Calculated properties

Task: estimate the r²SCAN+rVV10 result for the 180° polarization domain wall on the (100) plane of orthorhombic HfO2 (space group No. 29, Pca2_1) (with the tetragonal pattern kept and the polar layers shifted by half a cell, strained across the polar axis by 0% along a and -1.5% along b) (remark: not checked against measurements; the functionals may have ended in unlike forms of the wall).
Answer: DW energy 525 mJ/m²

Q: What does r²SCAN on r²SCAN+rVV10 geometries give for the 180° polarization domain wall on the (010) plane of orthorhombic Hf0.982Si0.018O2 (space group No. 29, Pca2_1) (with the tetragonal pattern reversed and the polar layers in register, which is locally Pbca, one random arrangement of 168 sites) (remark: not checked against measurements)?
A: The DW energy is -21 mJ/m².